Computed values

Crystal & Space group & Functional & Total magnetic moment per atom [μB/atom] \\
\hline
orthorhombic La$_3$PuO$_4$Cl$_4$ & Pmm2, orthorhombic & r2SCAN+U & 0.42 \\
trigonal EuLu$_2$Se$_3$ & P$\bar{3}$m1, trigonal & DFT-r2SCAN & 0.00 \\
Ag2CeO2Se2U & P4mm, tetragonal & DFT-r2SCAN & 0.49 \\
monoclinic YZrTe$_3$ & P2$_1$/m, monoclinic & r2SCAN+rVV10 & 0.00 \\
orthorhombic Ca$_2$Mg & Cmcm, orthorhombic & DFT-r2SCAN & 0.05 \\
tetragonal RbCeTe$_4$ & P4/nbm, tetragonal & r2SCAN+rVV10 & 0.00 \\
monoclinic WCoNi$_4$ & C2/m, monoclinic & DFT-r2SCAN & 0.52 \\
monoclinic Sr$_4$Ca$_4$CuCo$_7$O$_{24}$ & Cm, monoclinic & r2SCAN+U & 0.47 \\